Computed values

* GeSb2S4 in R3m: r²SCAN+rVV10 (remark: doubtful: the gap is so narrow that the bands may be inverted) directional harmonic mean hole mass ⟨1/m$_{h}$*⟩⁻¹ 1.758 mₑ
* TiSn2N4 in I-42d: PBE directional harmonic mean hole mass ⟨1/m$_{h}$*⟩⁻¹ 1.530 mₑ
* monoclinic magnesium titanate in C2/m, monoclinic, under biaxial strain of +3% in the (001) plane: r2SCAN directional harmonic mean hole mass ⟨1/m$_{h}$*⟩⁻¹ 2.943 mₑ, ΔE vs. the undeformed cell 14.42 meV atom⁻¹, mean in-plane stress (negative in compression) 6.754 GPa
* PbZrO3 in Amm2, +2% biaxial strain in the (001) plane: LDA directional harmonic mean hole mass ⟨1/m$_{h}$*⟩⁻¹ 0.569 mₑ, ΔE vs. the undeformed cell 9.453 meV atom⁻¹, mean in-plane stress (negative in compression) 5.279 GPa
* trigonal BrC$_{2}$Sc$_{3}$ in P-3m1, trigonal: WC (remark: doubtful) directional harmonic mean hole mass ⟨1/m$_{h}$*⟩⁻¹ 0.649 mₑ
* tetragonal O$_{6}$PbSrTi$_{2}$ in P4/mmm, tetragonal, under biaxial strain of -2.4% in the (001) plane: PBE (remark: doubtful) directional harmonic mean hole mass ⟨1/m$_{h}$*⟩⁻¹ 0.785 mₑ
* monoclinic titanium dioxide in P2$_{1}$/c, monoclinic, lattice parameters set to ZrO$_{2}$ values: PBE directional harmonic mean hole mass ⟨1/m$_{h}$*⟩⁻¹ 1.473 mₑ [expt.: unstrained TiO2 (anatase, I41/amd): hole mass 0.8 m_e]
* InScAlN3 in Cm, on the lattice of InGaAlN3: PBE directional harmonic mean hole mass ⟨1/m$_{h}$*⟩⁻¹ 1.507 mₑ
* quartz (silica) in P3$_{1}$21, trigonal: PBE+D4 (remark: doubtful) directional harmonic mean hole mass ⟨1/m$_{h}$*⟩⁻¹ 3.528 mₑ
* orthorhombic ordered Mg$_{0.4}$Hg$_{0.6}$Te in Imm2, orthorhombic, +1.5% [100]/[010] shear strain: PBEsol directional harmonic mean hole mass ⟨1/m$_{h}$*⟩⁻¹ 0.104 mₑ, ΔE vs. the undeformed cell 0.183 meV atom⁻¹, shear stress component 0.115 GPa
* tetragonal AlLa$_{2}$O$_{6}$Sc in P4/mmm, tetragonal, pressure: 6 GPa: PBE (remark: doubtful) directional harmonic mean hole mass ⟨1/m$_{h}$*⟩⁻¹ 1.173 mₑ
* cotunnite-type strontium hydride in Pnma, orthorhombic: WC directional harmonic mean hole mass ⟨1/m$_{h}$*⟩⁻¹ 2.551 mₑ